{"formula": "Ba₂Lu₂O₅", "sg": "P4/mmm, #123", "xc": "MACE-MPA-0 (machine-learned potential)", "formation enthalpy [eV atom⁻¹]": -3.26}
{"formula": "CrFeCo4Al2", "sg": "R-3m", "xc": "r2SCAN+rVV10", "remark": "doubtful: it includes the strain energy of another functional's geometry", "formation enthalpy [eV atom⁻¹]": -0.30}
{"formula": "Hf₁₀Al₆N", "sg": "P3̄1m, #162", "xc": "MS-B86bl", "remark": "doubtful: it includes the strain energy of another functional's geometry", "formation enthalpy [eV atom⁻¹]": -0.48}
{"formula": "Fe3Cu", "sg": "P63/mmc", "xc": "r2SCAN+rVV10", "remark": "doubtful", "formation enthalpy [eV atom⁻¹]": 0.17}
{"formula": "Ga₂SnTe", "sg": "I4̄2d, #122", "xc": "vdW-DF2", "formation enthalpy [eV atom⁻¹]": -0.20}
{"formula": "AgSc₂AsSe₂", "sg": "I4̄m2, #119", "xc": "HSE", "formation enthalpy [eV atom⁻¹]": -1.15}
{"formula": "Nb₂Pt₃", "sg": "I4/mmm, #139", "xc": "GGA-PBEsol", "formation enthalpy [eV atom⁻¹]": -0.64}
{"formula": "BaZnPb₂", "sg": "I4/mmm, #139", "xc": "GGA-PBEsol", "formation enthalpy [eV atom⁻¹]": -0.29}
{"formula": "Sr₃Cu₂Zn₂As₄", "sg": "P3̄m1, #164", "xc": "PET-MAD-S 1.6 (machine-learned potential)", "formation enthalpy [eV atom⁻¹]": -0.90}
{"formula": "NaTaF₆", "sg": "R3̄m, #166", "xc": "PET-MAD-S 1.6 (machine-learned potential)", "formation enthalpy [eV atom⁻¹]": -3.33}
{"formula": "BaCuSeF", "sg": "P4/nmm, #129", "xc": "r2SCAN+D3(BJ)", "formation enthalpy [eV atom⁻¹]": -2.24}
{"formula": "Ti₆CuTe₂", "sg": "P6̄2m, #189", "xc": "r2SCAN+SOC", "remark": "doubtful: it includes the strain energy of another functional's geometry", "formation enthalpy [eV atom⁻¹]": -0.41}
{"formula": "Ag₂Cu₃", "sg": "R3̄m, #166", "xc": "r²SCAN", "formation enthalpy [eV atom⁻¹]": 0.12}
{"formula": "NaNbWO₆", "sg": "P4̄2₁m, #113", "xc": "r²SCAN", "formation enthalpy [eV atom⁻¹]": -2.58}
{"formula": "Ti₂S", "sg": "P6₃/mmc, #194", "xc": "GGA-PBEsol", "formation enthalpy [eV atom⁻¹]": -1.07}
{"formula": "In3Ga2Bi5", "sg": "P4/mmm", "xc": "SCAN+rVV10", "remark": "doubtful: it includes the strain energy of another functional's geometry", "formation enthalpy [eV atom⁻¹]": 0.14}
{"formula": "WTiSn₂Se₈", "sg": "C2/m, #12", "xc": "GGA-PBEsol", "formation enthalpy [eV atom⁻¹]": -0.49}
{"formula": "Cs3NaPd2H4", "sg": "Amm2", "xc": "r²SCAN", "formation enthalpy [eV atom⁻¹]": -0.25}
{"formula": "CuMn₂InS₄", "sg": "I4̄2m, #121", "xc": "r²SCAN", "formation enthalpy [eV atom⁻¹]": -0.91}
{"formula": "CuGaSiSe₄", "sg": "Ama2, #40", "xc": "PET-OMat-S (machine-learned potential)", "formation enthalpy [eV atom⁻¹]": -0.41}
{"formula": "Au₃Bi", "sg": "Pmmn, #59", "xc": "HSE", "formation enthalpy [eV atom⁻¹]": 0.02}
{"formula": "Cr₅Ni₃", "sg": "Cmmm, #65", "xc": "rVV10", "remark": "doubtful: it includes the strain energy of another functional's geometry", "formation enthalpy [eV atom⁻¹]": 0.12}
{"formula": "K₂LiCrH₆", "sg": "P3̄m1, #164", "xc": "GGA-PBEsol", "formation enthalpy [eV atom⁻¹]": -0.23}
{"formula": "CrAlF₆", "sg": "Fm3̄m, #225", "xc": "r²SCAN", "formation enthalpy [eV atom⁻¹]": -3.46}
{"formula": "Ti₃N", "sg": "P6₃22, #182", "xc": "WC", "remark": "doubtful: it includes the strain energy of another functional's geometry", "formation enthalpy [eV atom⁻¹]": -1.20}
{"formula": "Zn8Si", "sg": "I4/mmm", "xc": "GGA-PBEsol", "formation enthalpy [eV atom⁻¹]": 0.08}
{"formula": "CaLaN", "sg": "P4/nmm", "xc": "r²SCAN", "formation enthalpy [eV atom⁻¹]": -0.83}
{"formula": "Nb₆FeSb₂", "sg": "P6̄2m, #189", "xc": "r2SCAN+rVV10", "formation enthalpy [eV atom⁻¹]": -0.15}
{"formula": "Ca2HfNb3Ir4", "sg": "C222", "xc": "DFT-LDA", "remark": "doubtful: it includes the strain energy of another functional's geometry", "formation enthalpy [eV atom⁻¹]": -0.50}
{"formula": "NiCoSi₄", "sg": "R3̄m, #166", "xc": "MACE-MPA-0 (machine-learned potential)", "formation enthalpy [eV atom⁻¹]": -0.43}
{"formula": "Ag₂InAlS₂TeSe", "sg": "P1, #1", "xc": "r²SCAN", "remark": "doubtful: it includes the strain energy of another functional's geometry", "formation enthalpy [eV atom⁻¹]": -0.61}
{"formula": "YbRuIn₂", "sg": "Cmcm, #63", "xc": "MACE-MPA-0 (machine-learned potential)", "formation enthalpy [eV atom⁻¹]": -0.30}